Calculated properties

| formula | system | functional | remark | isotropic ⁶⁹Ga hyperfine coupling [MHz] | principal ⁶⁹Ga hyperfine value (smallest in size) [MHz] | principal ⁶⁹Ga hyperfine value (middle in size) [MHz] | principal ⁶⁹Ga hyperfine value (largest in size) [MHz] |
|---|---|---|---|---|---|---|---|
| reduced-density amorphous InGaZnO$_4$ (ρ = 4.75 g cm⁻³) | Ga atom (neighbours O at 1.82, 1.83, 1.85 and 1.88 Å; nearest metal Ga at 2.85 Å; 4.77 Å from the defect) at an O vacancy holding one H (charge 0; as H on metal; the missing O was bonded to 2 In and 1 Ga; nearest metals Ga at 1.7 Å, In at 2.7 Å, Zn at 3.3 Å, Ga at 3.3 Å and In at 3.4 Å) | LAK on r2SCAN geometries | not checked against measurements; a learned potential made the glass; the isotropic part lacks core polarization | 43.0 | 40.8 | 41.2 | 47.1 |